First-principles data

- rhombohedral Ba$_2$SrLu$_4$O$_9$ (R32), external pressure of 10 GPa: DFT (PBEsol) directionally averaged hole effective mass (harmonic mean) 0.998 m_e
- monoclinic FeTi$_2$Si$_2$ (C2/m): PET-OMat-S (machine-learned potential) incompressibility 161 GPa
- monoclinic CsLiO$_2$ (C2/c): DFT-LDA directionally averaged hole effective mass (harmonic mean) 2.388 m_e
- tetragonal CuMn$_2$InTe$_4$ (I$\bar{4}$2m): DFT (PBEsol) enthalpy of formation -0.1 eV/atom
- BeAg₂GeTe₃S (P1): MACE-MPA-0 (machine-learned potential) volume per atom 27 Å^3/atom
- Be4CdS5 (P3m1): hybrid DFT (HSE06) average electron effective mass 0.99 m_e
- orthorhombic KCdCoF$_6$ (Imma): DFT (r2SCAN) maximum site-projected spin moment 3.210 Bohr magnetons
- Hf4TiS5Se5 (P3m1), +1% biaxial strain in the (0001) plane: r2SCAN+D3(BJ) calculated direct gap E$_g$,dir 0.283 eV
- tetragonal Ti$_6$In$_2$N (P4/mmm): vdW-DF3-opt1 (remark: doubtful: it includes the strain energy of another functional's geometry) enthalpy of formation -0.6 eV/atom
- Ru5Ni2Ge4 (P3m1): DFT (PBEsol) DOS within ~0.4 eV of E$_F$ 0.774 states/eV per atom
- tetragonal Cu$_2$CoCl$_4$ (I$\bar{4}$2m): DFT-LDA maximum site-projected spin moment 2.204 Bohr magnetons
- monoclinic TaPCl (Cm): DFT-LDA DOS within ~0.2 eV of E$_F$ 0.313 states/eV per atom